[DD-PBE0 on HSE06 geometries] gallium nitride, W substitutional on Ga (WGa), charge +2, spin 1/2, about Cs symmetry, nucleus: Ga with 4 N at 1.91 to 2.06 Å, 3.2 Å from the atom with the most spin, mean of 2 alike (remark: the isotropic part lacks core polarization): isotropic hf interaction constant a of ⁶⁹Ga = 30.3 MHz, dipolar hyperfine coupling T(⁶⁹Ga) (A∥ = A_iso + 2T) = 1.33 MHz